First-principles data

When P at the Si position (P_{Si}) (site 3 of 5) in SiC (P3m1) (1 in every 20 substituted) is calculated with GFN1-xTB (tight binding), the calculated widest gap in the density of states around E_F is 2.176 eV and the calculated energy gap between occupied and unoccupied states is 0.000 eV. When undoped SiC (4H, P63mc) is measured, the band gap is 3.2 eV (indirect).
When S substituting for Cl in KCl (Immm) (under -1% of biaxial strain in the (110) plane, 1 in 16) is calculated with DFT-PBEsol, the calculated widest gap in the density of states around E_F is 3.682 eV and the calculated energy gap between occupied and unoccupied states is 0.265 eV. In the lab, undoped KCl (phase not stated) shows a band gap of 8.7 eV (crystal band edge).
When a neutral Be vacancy (4-fold site) in BaBe3O4 (P-62c) (64-atom cell) is calculated with DFT-r2SCAN, the calculated widest gap in the density of states around E_F is 4.527 eV and the calculated energy gap between occupied and unoccupied states is 0.021 eV.
We ran DFT-HSE06 on Ta at the Hf position (Ta_{Hf}) (site 1 of 2) in Hf2Si3C5 (Cm) (1 in every 6 substituted) and found that its calculated widest gap in the density of states around E_F is 0.430 eV, its calculated energy gap between occupied and unoccupied states is 0.000 eV, its total spin moment m_s of the cell is 1 μ_B and its largest local spin magnetic moment μ_spin is 0.185 μ_B.